First-principles data

When KBaZrNbO₆ (F-43m, cubic) ((001) plane strained biaxially by +1.6%) is calculated with PBEsol (remark: doubtful: the result may have an error that comes from the set-up or the analysis), the m_e* is 0.49 m0. We ran PBE+D3(BJ) on MgZn7O8 (Cm) (+3% uniaxial strain along [100], other dimensions held) and found that its m_e* is 0.18 m0. When ScGe2NbO8 (I-4) (+2% uniaxial strain along [001], other dimensions held) is calculated with PBEsol (remark: doubtful), the m_e* is 1.72 m0. We ran PBE+D3(BJ) on HfZrS₄ (P-3m1, trigonal) and found that its m_e* is 0.62 m0. When Cd4HgTe5 (Imm2) (+1.5% uniaxial strain along [100], other dimensions held) is calculated with PBEsol (remark: doubtful: the gap is so narrow that the bands may be inverted), the m_e* is 0.03 m0. When InGa3Se3S (P3m1) (at 1.5 GPa) is calculated with r2SCAN+D3(BJ), the m_e* is 0.17 m0. When CsCaBr₃ (P6₃/mmc, hexagonal) is calculated with PBEsol, the m_e* is 0.58 m0. We ran PBE on InGaAl₂O₆ (Cm, monoclinic) (+0.5% strain applied along the [100] axis) and found that its m_e* is 0.30 m0. We ran optB88-vdW on beta-SrCN₂ and found that its m_e* is 0.59 m0. When BaCu2O2 (I41/amd) (-4.5% biaxial strain in the (100) plane, other dimensions held) is calculated with r²SCAN, the m_e* is 0.33 m0. When Sn₂HfTiO₆ (Amm2, orthorhombic) (-2.4% strain applied along the [001] axis) is calculated with LAK, the m_e* is 1.18 m0. When M'-YTaO4 (P2/c) is calculated with PBE, the m_e* is 1.88 m0. When LuScTa2O8 (I-4) is calculated with LAK, the m_e* is 2.67 m0. When 2H-AuAlO₂ is calculated with PBEsol, the m_e* is 0.53 m0. We ran PBE on Cd₈Se₂Te₃S₃ (Pm, monoclinic) and found that its m_e* is 0.06 m0. When Cs2LiAlH6 (Fm-3m) is calculated with PBEsol, the m_e* is 0.45 m0. When SiGeN₂O (Cc, monoclinic) (+2% strain applied along the [100] axis) is calculated with PBE+D3(BJ), the m_e* is 0.42 m0. When TlZnLaMoO₆ (F-43m, cubic) is calculated with AM05, the m_e* is 1.22 m0. When Ge₃SiO₈ (C2/m, monoclinic) (-0.8% strain applied along the [001] axis) is calculated with GLLB-SC, the m_e* is 0.34 m0. When SnGe₃Si₂N₈ (Pm, monoclinic) is calculated with PBE, the m_e* is 0.30 m0. When Li2BiAsF12 (P-1) is calculated with PBE, the m_e* is 2.01 m0. When Cd₃Zn₃S₅Se (P3m1, trigonal) is calculated with PBEsol+D3, the m_e* is 0.13 m0. When Ba₃HfZr₂O₉ (Cmmm, orthorhombic) is calculated with LAK, the m_e* is 0.53 m0. When LiCuS (F-43m) is calculated with PBEsol+D3(BJ), the m_e* is 0.21 m0.